Computed values

| Formula | Space group | Method | Remark | Energy of mixing from SnGe4Se3Te2 and SnGe4S3Te2 in the I4mm structure [meV/atom] |
|---|---|---|---|---|
| Sn₂Ge₈Se₃S₃Te₄ | Amm2 | PET-MAD-S 1.6 (machine-learned potential) | doubtful: the cell and its end members may not have kept one structure | 3.151 |